DFT results

K5SnP3 [P21/c]; DFT-HSE06; calculated electronic band gap: 1.8 eV
Ba4BiNSe [I4mm]; DFT-HSE06; calculated electronic band gap: 1.1 eV
Ω-U2Mo; r2SCAN+rVV10; calculated electronic band gap: 0.0 eV
rhombohedral HgCdSeS [R3m]; HSEsol; calculated electronic band gap: 0.6 eV
ZnGeN2 [I-42d]; evGW0; calculated electronic band gap: 3.4 eV [observed: ZnGeN2 (Pna21): band gap 3.4 eV (photoluminescence)]
triclinic TlSbSe2 [P-1]; r2SCAN+rVV10; calculated electronic band gap: 1.0 eV [observed: TlSbSe2 (monoclinic, P21): band gap 0.82 eV (single crystal)]
orthorhombic K2PtS2 [Immm]; DFT-HSE06; calculated electronic band gap: 2.4 eV
Ir2Al3 [P-4c2]; DFT-r2SCAN; calculated electronic band gap: 0.0 eV